Q: What does r2SCAN give for Sn3Ge3SeS3Te2 (Cm, #8)?
A: The theoretical E_gap is 0.22 eV.

Task: estimate the HSE06 result for a 2D form of Bi2STeI2.
Answer: theoretical maximum gap around the Fermi energy 2.025 eV and theoretical occupied-unoccupied gap 2.025 eV

Task: estimate the BEEF-vdW result for Ca substituting for Cu (site 1 of 2) in Cu3Nb2O8 (P-1) (1 in 6) (remark: not the ground state; doubtful).
Answer: net spin magnetic moment per cell 3 μB and largest single-site spin moment (m_max) 0.580 μB

Task: estimate the HSE06 result for the (010) surface of VW4Si10 (Fmmm) (7.8 Å film).
Answer: theoretical E_gap 0.00 eV